TlLiCs2Cl6 (Fm-3m), Va_{Cl} (q = 0), 30-atom simulation cell, with respect to the elemental phases by rMS-RPBEl (remark: doubtful: it includes the strain energy of another functional's geometry) -> formation energy 1.11 eV